Q: What does DD-RSH-CAM give for wolframite InTaO4 (biaxial ε_∥ = +1%, (010) plane)?
A: The threshold energy for strong absorption (10 per micrometer) is 6.577 eV, the 589 nm reflectivity is 11.00 %, the 589 nm refractive index is 1.992, the absorption index k at 589 nm is 0.000, the 193 nm refractive index is 2.687 and the absorption index k at 193 nm is 0.048.

Task: estimate the HSE result for Sn4PbCdSe6 [C2/m].
Answer: threshold energy for strong absorption (10 per micrometer) 1.311 eV, 589 nm reflectivity 53.53 %, 589 nm refractive index 5.039, absorption index k at 589 nm 2.628, 193 nm refractive index 0.936 and absorption index k at 193 nm 1.543

Task: estimate the M08-SO result for Pb3CdSe4 [Amm2] (under an applied pressure of 3 GPa).
Answer: threshold energy for strong absorption (10 per micrometer) 3.530 eV, 589 nm reflectivity 30.45 %, 589 nm refractive index 3.462, 193 nm refractive index 1.863 and absorption index k at 193 nm 3.118

Task: estimate the GGA-PBEsol result for TiGeO4 [I-4m2].
Answer: threshold energy for strong absorption (10 per micrometer) 3.092 eV, 589 nm reflectivity 18.72 %, 589 nm refractive index 2.525, absorption index k at 589 nm 0.000, 193 nm refractive index 2.719 and absorption index k at 193 nm 0.831

Q: What does B3PW91 give for Cd3S2Se [P63mc] (under an applied pressure of 2 GPa)?
A: The threshold energy for strong absorption (10 per micrometer) is 3.719 eV, the 589 nm reflectivity is 17.64 %, the 589 nm refractive index is 2.448, the absorption index k at 589 nm is 0.004, the 193 nm refractive index is 2.397 and the absorption index k at 193 nm is 1.304.

Task: estimate the rSCAN result for ordered CuAl0.5Ga0.5Se2 [I-4].
Answer: threshold energy for strong absorption (10 per micrometer) 2.088 eV, 589 nm reflectivity 31.52 %, 589 nm refractive index 3.482, absorption index k at 589 nm 0.501, 193 nm refractive index 2.547 and absorption index k at 193 nm 1.821

Experimentally, LuPO4 (I41/amd) has a refractive index of 1.675 (at 589 nm, in the basal plane).
Q: What does HSE give for xenotime-type LuPO4?
A: The threshold energy for strong absorption (10 per micrometer) is 8.695 eV, the 589 nm reflectivity is 6.929 %, the 589 nm refractive index is 1.714, the absorption index k at 589 nm is 0.000, the 193 nm refractive index is 1.873 and the absorption index k at 193 nm is 0.000.

Task: estimate the rev-vdW-DF2 result for Pb2HgO2Cl2 [C2/m] (+2.4% biaxial strain in the (010) plane, other dimensions held).
Answer: threshold energy for strong absorption (10 per micrometer) 3.077 eV, 589 nm reflectivity 19.27 %, 589 nm refractive index 2.564, absorption index k at 589 nm 0.000, 193 nm refractive index 2.106 and absorption index k at 193 nm 1.648

Q: What does TASK give for Ga4AlP5 [I-4m2] (at 3 GPa)?
A: The threshold energy for strong absorption (10 per micrometer) is 3.848 eV, the 589 nm reflectivity is 24.34 %, the 589 nm refractive index is 2.948, the absorption index k at 589 nm is 0.000 and the absorption index k at 193 nm is 2.958.

Task: estimate the evGW0@r2SCAN result for Sc3GaO6 [R3].
Answer: threshold energy for strong absorption (10 per micrometer) 7.364 eV, 589 nm reflectivity 10.04 %, 589 nm refractive index 1.927, absorption index k at 589 nm 0.000, 193 nm refractive index 2.310 and absorption index k at 193 nm 0.000

Task: estimate the HSE result for AuRhO2 [R-3m] (shear strain of +5.4% between the [1-100] and [0001] directions).
Answer: threshold energy for strong absorption (10 per micrometer) 2.607 eV, 589 nm reflectivity 26.86 %, 589 nm refractive index 3.152, absorption index k at 589 nm 0.000 and 193 nm refractive index 1.777

Q: What does r²SCAN give for NaGaTe2 [P-4m2] (biaxially strained by +1% in the (001) plane, cell otherwise fixed)?
A: The threshold energy for strong absorption (10 per micrometer) is 2.633 eV, the 589 nm reflectivity is 23.14 %, the 589 nm refractive index is 2.845, the absorption index k at 589 nm is 0.146, the 193 nm refractive index is 1.757 and the absorption index k at 193 nm is 2.119.

Task: estimate the HSE result for Pb2Hf2ZrO8 [C2/m] (at 10 GPa).
Answer: threshold energy for strong absorption (10 per micrometer) 4.967 eV, 589 nm reflectivity 13.46 %, 589 nm refractive index 2.159, absorption index k at 589 nm 0.000, 193 nm refractive index 2.753 and absorption index k at 193 nm 0.740

Task: estimate the HSE result for orthorhombic BiTaO4.
Answer: threshold energy for strong absorption (10 per micrometer) 5.064 eV, 589 nm reflectivity 16.69 %, 589 nm refractive index 2.381, absorption index k at 589 nm 0.000, 193 nm refractive index 2.913 and absorption index k at 193 nm 2.009

Task: estimate the HSE result for InAl5SbAs5 [P3m1].
Answer: threshold energy for strong absorption (10 per micrometer) 3.189 eV, 589 nm reflectivity 27.40 %, 589 nm refractive index 3.196, absorption index k at 589 nm 0.038, 193 nm refractive index 1.665 and absorption index k at 193 nm 2.795

Q: What does r²SCAN give for TeO3 [P6322]?
A: The threshold energy for strong absorption (10 per micrometer) is 3.296 eV, the 589 nm reflectivity is 14.71 %, the 589 nm refractive index is 2.221, the absorption index k at 589 nm is 0.203 and the 193 nm refractive index is 2.111.

Task: estimate the SG4 result for ScWN3 [Pmc21].
Answer: threshold energy for strong absorption (10 per micrometer) 2.304 eV, 589 nm reflectivity 37.66 %, 589 nm refractive index 4.165, absorption index k at 589 nm 0.213, 193 nm refractive index 1.887 and absorption index k at 193 nm 2.146

Task: estimate the GGA-PBEsol result for BaAgAsO4 [P-42c] (in the BaAgPO4 lattice).
Answer: threshold energy for strong absorption (10 per micrometer) 4.727 eV, 589 nm reflectivity 10.83 %, 589 nm refractive index 1.979, absorption index k at 589 nm 0.052, 193 nm refractive index 2.088 and absorption index k at 193 nm 0.835

Task: estimate the AK13 result for GeF4 [I-43m] (under an applied pressure of 1 GPa).
Answer: threshold energy for strong absorption (10 per micrometer) 8.000 eV, 589 nm reflectivity 2.028 %, 589 nm refractive index 1.332, absorption index k at 589 nm 0.000, 193 nm refractive index 1.423 and absorption index k at 193 nm 0.000

Q: What does r2SCAN+D3(BJ) give for AuCuBi2O2S2 [P-4m2]?
A: The threshold energy for strong absorption (10 per micrometer) is 1.630 eV, the 589 nm reflectivity is 35.26 %, the 589 nm refractive index is 3.657, the absorption index k at 589 nm is 0.953, the 193 nm refractive index is 2.272 and the absorption index k at 193 nm is 2.176.

In experiments on unstrained BaO (Fm-3m), the refractive index is 1.98 (at 589.3 nm, 293 K).
Task: estimate the HSE result for B8 BaO (biaxially strained by -2.4% in the (11-20) plane, cell otherwise fixed).
Answer: threshold energy for strong absorption (10 per micrometer) 5.175 eV, 589 nm reflectivity 11.14 %, 589 nm refractive index 2.002, absorption index k at 589 nm 0.000, 193 nm refractive index 2.565 and absorption index k at 193 nm 0.747

Q: What does r²SCAN give for LaHfSbO6 [P312]?
A: The threshold energy for strong absorption (10 per micrometer) is 4.991 eV, the 589 nm reflectivity is 10.94 %, the 589 nm refractive index is 1.989, the absorption index k at 589 nm is 0.000, the 193 nm refractive index is 2.317 and the absorption index k at 193 nm is 0.470.

Q: What does r2SCAN+D3(BJ) give for AlSCl [R3m]?
A: The threshold energy for strong absorption (10 per micrometer) is 5.592 eV, the 589 nm reflectivity is 11.54 %, the 589 nm refractive index is 2.029, the absorption index k at 589 nm is 0.000, the 193 nm refractive index is 3.204 and the absorption index k at 193 nm is 1.098.

Task: estimate the HSE06+D3(BJ) result for ordered Al2SSe1.5Te0.5 [Pm].
Answer: threshold energy for strong absorption (10 per micrometer) 2.941 eV, 589 nm reflectivity 26.42 %, 589 nm refractive index 3.107, absorption index k at 589 nm 0.153, 193 nm refractive index 2.404 and absorption index k at 193 nm 2.428